Calculations on the reaction Ru(cymene)* + O* → Ru(cyclo[C(CH(CH2)(CH3))CHCHC(CH3)CHCH])* + OH* on Ru(10-15) (cymene: p-cymene) with r²SCAN+rVV10//rev-vdW-DF2 (remark: this method puts whole depositions too far uphill) yield a reaction energy with each species adsorbed separately of 0.04 eV.
With RPBE//rev-vdW-DF2, we obtain for the reaction NH* + O* → OH* + N* on Mo(321) (remark: not checked against measurements) a reaction energy with each species adsorbed separately of 0.38 eV.